First-principles data

| Formula | System | Functional | Remark | Result |
|---|---|---|---|---|
| clean Si(111)-(2×2) with adatoms | reaction GeH4(g) → GeH3* + H* (dissociative adsorption; GeH3 goes to the Si adatom and H to the Si rest atom) at an adatom and the nearest rest atom (bare Si and bare Si), 1.54 nm² surface cell | r²SCAN+rVV10 | not checked against measurements | adsorption energy before reaction (negative if bound) -0.27 eV; reaction energy (from the separated reactants to the product) -1.94 eV |
| α-cristobalite SiO2(101) with 4.9 single silanols per nm² | reaction O-H* + Hf(MeCp)2Me(OMe) → O-Hf(MeCp)2Me* + MeOH (first ligand exchange), 1.63 nm² cell | RPBE//r²SCAN+rVV10 | not checked against measurements | adsorption energy before reaction (negative if bound) 0.30 eV; reaction energy (from the separated reactants to the separated products) 0.12 eV; reaction energy (from the separated reactants to the separated products, at the best site found) 0.15 eV; reaction energy (from the separated reactants to the adsorbed products, before desorption) 0.07 eV; desorption energy of the gaseous product 0.06 eV |